{"compound": "Li2F", "space_group": "P-3m1", "method": "DFT (PBE)", "density of states N(E) averaged over approximately EF ± 0.4 eV [states/eV per atom]": 0.133}
{"compound": "Zn4TeSSe2", "space_group": "P3m1", "system": "1 + 1 superlattice", "method": "PBE+D3", "CBM effective mass [mₑ]": 0.10}